Computed values

Task: estimate the HSE06 on r2SCAN+rVV10 geometries result for antipolar orthorhombic Pbca HfO2 (epitaxially strained to the (101) plane of the polar phase at 0% biaxial strain, in its own lowest-energy orientation) (remark: not checked against measurements).
Answer: total energy relative to the ferroelectric orthorhombic (Pca2_1) film -14.2 meV per formula unit

Q: What does ωB97M-V/SMD//B3LYP-D4 give for the second transition state in the aqueous oxidation of the Ge-Ge bond of GeH2F-GeH3 (a cluster model of germanium) by peracetic acid (3 further explicit waters, etchant at 1 mol/L, multistep oxidation; at this point: Ge-O forms, Ge-Ge breaks, O-O breaks and 2 H transfers) (remark: probably too high, as this functional overestimates saddles with a long O-O bond)?
A: The WBI of the Ge–Ge bond to the leaving group is 0.67, the intrinsic atomic orbital (IAO) charge on the Ge center is 0.86 e and the charge of the departing Ge atom in the intrinsic atomic orbital basis is 0.30 e.

Q: What does PBEsol + Boltzmann transport with a constant mean free path give for Hf2CuSi4 (space group No. 63) (structure optimized with r2SCAN, axes chosen so that b > a > c) (remark: the same calculation in r2SCAN missed its lab check; so anisotropic that a polycrystal's value can lie far from the mean)?
A: The n_H(295 K) from the magnitude of the mean Hall coefficient is 1.08 ×10²² cm⁻³ and the 295 K Hall mobility per nm of MFP is 2.50 cm²/Vs.

Q: What does r2SCAN-D4/SMD//B3LYP-D4 with no outer waters give for the octahedral-to-trigonal-bipyramidal conversion [In(OH)3(H2O)3] → [In(OH)3(H2O)2] in water (both S = 0) (balanced with H2O(l)) (remark: not checked against measurements)?
A: The Gibbs energy change under standard-state conditions at 25 °C is 0.3 kJ/mol.

Q: What does RPBE ΔSCF on r2SCAN+rVV10 geometries give for a surface Mo atom (bonded to 10 Mo, and to O of the adsorbate; 0.1 Å above the adsorbate-free surface's top heavy atom) beside intact adsorbed H2O on bare Mo(110) (coverage 0.89 per nm²) (remark: at best metastable, as a reacted form is lower)?
A: The Mo 3d5/2 core-electron binding energy (CEBE) from E_F on a scale anchored to one measured line is 227.85 eV and the XPS chemical shift of Mo 3d5/2 from the substrate component is -0.04 eV.

Q: What does r2SCAN give for Ge on Y's site in YAG (Y3Al5O12) (space group Ia-3d)?
A: The nearest-neighbor Ge-O distance (charge state +1) is 1.96 angstrom and the Ge off-site displacement, q = +1 is 0.56 angstrom.

Q: What does r2SCAN+rVV10 give for H2O adsorbed on a full inhibitor layer of butylamine (bound by BuNH2 → C4H10N* + ½ H2; 2.5 per nm²) on bare Ru(0001) (1.57 nm² cell)?
A: The shortest distance from the molecule's O to the surface's H is 2.08 angstrom and the net Bader charge on the adsorbed molecule is -0.08 e.

Q: What does HSE06 on r2SCAN geometries give for a Zn atom (bonded to 3 O at 1.88 Å) in InGaZnO4 in a low-density amorphous state at 4.75 g/cm³ (undefected host, quenched structure no. 1) (remark: such values missed their lab check; a learned potential made the glass)?
A: The ⁶⁷Zn quadrupole coupling constant (C_Q) is 54.8 MHz.

Q: What does optB88-vdW//rev-vdW-DF2 give for CH3NH(ads) → CH2NH(ads) + H(ads) on Al-terminated Al3Ta(110) (remark: the same calculation in rev-vdW-DF2 missed its lab check)?
A: The E_a from the adsorbed reactant is 1.92 eV.

Task: estimate the r2SCAN+rVV10//rev-vdW-DF2 result for CuO(Me-amd) on Cu(111) (Me-amd: N,N'-dimethylacetamidinate) (remark: the same calculation in rev-vdW-DF2 missed its lab check).
Answer: formation energy with Cu(s), CH4(g), NH3(g), H2O(g) and H2(g) as reference species 4.80 eV

Q: What does r2SCAN + T-matrix and Boltzmann transport give for the Ta_Si defect in c-silicon (zero net charge, N↑ − N↓ = 1) (remark: this method missed its lab check; leaves out scattering by the defect's spin or reorientation; rough, as its electronic state depends on the k-points; sensitive to a small gap between the defect's levels)?
A: The number density of defects degrading the 300 K lattice thermal conductivity by 10% is 1.1e+18 cm⁻³ and the number density of defects degrading the 300 K lattice thermal conductivity by 50% is 2.8e+19 cm⁻³.

Task: estimate the HSE06-D3(BJ)//r2SCAN+rVV10 result for the reaction N-H* + MoO2(acac)2 → N-MoO2(acac)* + Hacac (MoO2(acac)2 = bis(acetylacetonato)dioxomolybdenum) on amorphous Si3N4 with 4.3×10¹⁴ cm⁻² NH2 and 4.3×10¹⁴ cm⁻² NH (cell footprint 2.33 nm²) (remark: not checked against measurements; its edge-sharing tetrahedra may be unusually reactive; one patch of a glass that a learned potential made; the slab has a lower form).
Answer: reaction energy before product desorption, relative to the separated reactants -1.06 eV, reaction energy to the fully separated products, referenced to the separated reactants -0.38 eV and desorption energy of the gaseous by-product 0.69 eV

Q: What does r2SCAN ΔSCF on r2SCAN+rVV10 geometries give for an O atom (bonded to N, and to Si of the surface) of intact adsorbed N2O on bare CoSi2(111), ending in a Si-Co-Si trilayer (coverage 0.91 per nm²) (remark: not checked against measurements; at best metastable, as a reacted form is lower)?
A: The ΔE_B(O 1s) relative to N-bonded O in N2O gas with the surface's pre-adsorption work function added is -5.16 eV, the O 1s BE shift, initial-state part (adsorbate-free surface WF added, reference: O bonded to N in gas-phase N2O) is -0.61 eV and the O 1s BE shift due to final-state effects, referenced to O bound to N in N2O vapor (WF of the adsorbate-free surface added to the BE) is -4.55 eV.

Q: What does transition-state theory on r2SCAN on r2SCAN+rVV10 geometries give for one triplet O2 molecule in amorphous Si2N2O network (remark: not checked against measurements; a learned potential made the glass; the search can miss sites where the gas takes an electron or reacts; for the intact gas, which may also react with the glass; uncertain by an order of magnitude or more; a real film may be far more permeable; in some cells the gas is partly an ion, which semilocal DFT favours, or the gas reacts beyond the saddle, or another electronic state may be lower, or some of the gas's spin passes to the glass)?
A: The log10 P (P in mol m⁻¹ s⁻¹ Pa⁻¹, dilute gas, 25 °C, median of 5 cells) is -79.7, the log10 P (P in mol m⁻¹ s⁻¹ Pa⁻¹, dilute gas, 200 °C, median of 5 cells) is -56.1, the log10 P (P in mol m⁻¹ s⁻¹ Pa⁻¹, dilute gas, 400 °C, median of 5 cells) is -44.1 and the log10 P (P in mol m⁻¹ s⁻¹ Pa⁻¹, dilute gas, 900 °C, median of 5 cells) is -31.9.

Task: estimate the r2SCAN with a full core hole result for an O atom (of a hydroxyl; neighbours Zn at 2.01 Å (which has 4 O), In at 2.17 Å (5 O), Zn at 2.32 Å (5 O); H at 0.990 Å; 0.99 Å from the defect) at interstitial H (charge +1; as a hydroxyl; nearest metals Zn at 2.4 Å, Zn at 2.4 Å, In at 2.5 Å, Zn at 2.8 Å and In at 2.9 Å) in amorphous In-Ga-Zn oxide (In:Ga:Zn = 5:1:6) (1 eV broadening, energy scale calibrated to ZnO's measured peak) (remark: not checked against measurements; a learned potential made the glass).
Answer: O K-edge absorption intensity at the top of peak 1 of 3 (as a cross section) 1.10 Mb, σ_peak (O K-edge, 2nd of 3 peaks) 1.04 Mb and oxygen K-edge X-ray absorption cross section at peak 3 of 3 0.43 Mb

Task: estimate the optB88-vdW//rev-vdW-DF2 result for a SiF adlayer on the Si-terminated IrSi(011) surface (axes b < a < c) (1.57 nm² of surface per periodic cell) (remark: not checked against measurements).
Answer: adlayer energy of formation normalized per adsorbate, 0.6 adsorbates per nm², reference gases HF, SiH4 and H2 -2.09 eV, adlayer energy of formation normalized per adsorbate, 2.5 adsorbates per nm², reference gases HF, SiH4 and H2 -2.37 eV, adlayer energy of formation normalized per adsorbate, 5.1 adsorbates per nm², reference gases HF, SiH4 and H2 -2.30 eV, adlayer energy of formation normalized per adsorbate, 5.7 adsorbates per nm², reference gases HF, SiH4 and H2 -2.18 eV, adlayer energy of formation normalized per adsorbate, 6.4 adsorbates per nm², reference gases HF, SiH4 and H2 -2.06 eV and adlayer energy of formation normalized per adsorbate, 7.6 adsorbates per nm², reference gases HF, SiH4 and H2 -1.88 eV

Q: What does r2SCAN-D4//ωB97X-D3(BJ) give for dissociative ionization of gas-phase HfH4 by electron impact to give HfH3⁺ + H + 2e⁻ (remark: not checked against measurements)?
A: The thermodynamic threshold (T = 0 K) is 10.71 eV.

Task: estimate the HSE06 ΔSCF on r2SCAN geometries result for an O atom (neighbours Ga at 1.86 Å (which has 4 O), Ga at 1.98 Å (5 O), In at 2.19 Å (6 O)) in amorphous In-Ga-Zn oxide (In:Ga:Zn = 2:1:1) (defect-free, quenched sample 6) (remark: not checked against measurements; a learned potential made the glass).
Answer: core-electron binding energy shift ΔCEBE of O 1s from the O mean in the defect-free film 0.12 eV

Task: estimate the LAK on r2SCAN geometries result for an O atom (bonded to 3 In and 1 Zn at 2.05 to 2.28 Å) in amorphous In-Zn mixed oxide with a molar In-to-Zn ratio of 1:1 (undefected host, quenched structure no. 4) (remark: such values missed their lab check; a learned potential made the glass).
Answer: ¹⁷O NMR quadrupolar coupling parameter C_Q -1.28 MHz

Q: What does PBEsol on r2SCAN+rVV10 geometries give for an isolated slab with 6 metal-atom layers built from bulk ferroelectric Pca21 Hf0.5Zr0.5O2 in the (001) orientation (polar c axis, alternating Hf and Zr planes, 1×2 supercell, 3 F⁻ adsorbed on the positive surface and 3 O replaced by F on the negative surface per 53 Å² cell) (remark: not checked against measurements)?
A: The ΔE_bulk of the parent phase relative to the m-phase (P21/c) is 55.8 meV per cation.

Q: What does r2SCAN ΔSCF on r2SCAN+rVV10 geometries give for a surface Co atom (bonded to 9 Co, and to 2 F of the adsorbate; 0.1 Å above the adsorbate-free surface's top heavy atom) beside reacted ClF3 (split into Cl (on Co) and 3 × F (on Co)) on Co(0001) (clean surface) (surface coverage 1.19 nm⁻²) (remark: its lab check passed, but had no case like this; its calibration, in a metal, may not carry over; other products may be lower; about the mean of a spin-split line)?
A: The Co 2p3/2 core-electron binding energy (CEBE) from E_F on a scale anchored to one measured line is 778.40 eV.

Q: What does HISS give for an O vacancy with added H near the interface of amorphous HfO2 on amorphous In3GaZn2O8 (0.1 Å into the amorphous HfO2 from interface 1) (remark: one site in one model; a lower structure may be missing; the passivant doesn't stay bonded at the defect; includes a wider rearrangement of the stack; not checked against measurements)?
A: The energy released on binding a free H atom, with the defect in charge state +2 both before and after is 2.16 eV, the E_bind of H (isolated-atom reference, positive = stable against loss of the atom), E_F at the amorphous In3GaZn2O8 VBM is 6.19 eV, the detachment energy of hydrogen as a free atom when the Fermi level lies at midgap of amorphous In3GaZn2O8 is 4.59 eV and the binding energy E_b referenced to an isolated H atom, positive for a bound state, for the Fermi level at the conduction band minimum of amorphous In3GaZn2O8 is 3.00 eV.

Task: estimate the RPBE ΔSCF on r2SCAN+rVV10 geometries result for a surface Al atom (bonded to 6 Ni and 3 Al, and to O of the adsorbate; 0.2 Å above the adsorbate-free surface's top heavy atom) beside intact adsorbed Ti(OMe)4 on bare NiAl(110) (coverage 1.08 per nm²) (remark: its lab check passed, but had no case like this).
Answer: XPS chemical shift of Al 2p3/2 from the substrate component 0.33 eV

Q: What does DD-r2SCAN give for Ge on N's site in wurtzite AlN (space group P63mc) (net spin 1 μB at charge +4 and 2 μB at charge +3) (remark: one charge is never the lowest (negative U); an unsure charge correction; such values missed their lab check)?
A: The vertical emission energy for radiative capture of an electron by the defect in charge state +4 is 3.55 eV, the vertical electron photoionization energy of the defect in charge state +3 is 6.51 eV, the vertical emission energy for radiative hole capture at charge state +3 is 0.13 eV and the vertical photoionization energy for hole emission from charge state +4 is 3.10 eV.